{"compound": "orthorhombic RhScP", "space_group": "Pnma, No. 62", "method": "r2SCAN+rVV10", "net magnetization [μB/atom]": 0.00}
{"compound": "WRe2Al", "space_group": "P63/mmc", "method": "DFT (r2SCAN)", "net magnetization [μB/atom]": 0.00}
{"compound": "orthorhombic BaSbO2Br", "space_group": "Cmcm, No. 63", "method": "DFT (r2SCAN)", "atomic volume [Å³ per atom]": 22.4}
{"compound": "rhombohedral Ag2I3Br4", "space_group": "R-3m, No. 166", "system": "wavelength: 288, thickness: 10", "method": "DFT (r2SCAN)", "b* (yellowness/blueness)": 1, "C* value in CIELAB colour space": 5, "solar absorptivity of a planar surface [%]": 73, "visible light transmission (VLT) at 10 nm film thickness [%]": 38, "hyperbolic bandwidth [eV]": 0.37, "reflectance difference between polarizations at 288 nm [points]": 39}